compound, system, method, remark, net number of Ir atoms deposited per unit area per cycle at 100 °C [atoms/nm²]
"thermal Ir ALD process (precursor: Ir(CH2CHCHCH2)(C5H5), reactant: H2, substrate: Ir(211))", "doses: 10 Pa for 2 s then 100 Pa for 10 s, with 5 s purges", a mean-field microkinetic model on rev-vdW-DF2 (worse than guessing on published processes), "this model missed its lab check; every site acts as a step edge in the model; the precursor already loosens a ligand as it lands; the model has no sink for the precursor's carbon, so any that stays limits growth; no growth of Ir; that may be false, as this functional puts deposition too far uphill", 0.0094